Computed values

Task: estimate the HSE06 result for Cl replacing F (Cl$_{\mathrm{F}}$) (2-fold site) in a sheet of PtOF$_2$ (1 in 16).
Answer: substitutional energy 1.4 eV

Q: What does LAK give for In replacing Pb (In$_{\mathrm{Pb}}$) in AgPb$_2$ClBr$_4$ [No. 12] (1 in 6) (remark: doubtful: it includes the strain energy of another functional's geometry)?
A: The substitutional energy is 1.1 eV.